r2SCAN predicts that an O atom (bonded to 2 In and 1 Ga; 3.73 Å from the defect) at interstitial H (charge +1; as a hydroxyl; nearest metals In at 2.6 Å, In at 2.7 Å, Zn at 2.8 Å, Zn at 3.0 Å and In at 3.1 Å) in low-density non-crystalline InGaZnO4 (mass density 5.53 g/cm³) (remark: not checked against measurements; a learned potential made the glass; without the cell's charged background, about 0.2 eV higher per unit of positive charge; with the core hole its sign may differ) has an initial-state O 1s core-level binding energy shift relative to the O average in the defect-free film of -0.36 eV and an initial-state ΔBE(O 1s) vs. the same atom without the defect of -0.25 eV.